Computed values

GGA-PBEsol predicts that the (100) surface of RuZn3 in I4/mmm (3.7 Å film) has a theoretical E_gap of 0.00 eV.